DFT results

We ran r2SCAN with semicore states on an O atom (bonded to 2 In and 2 Zn at 1.98 to 2.16 Å) in melt-quenched amorphous InGaZnO$_4$ (quench rate 3 K/ps) (pristine structure from quench run 8) (remark: such values missed their lab check; a learned potential made the glass) and found that its ¹⁷O quadrupole coupling constant (C_Q) is -2.56 MHz.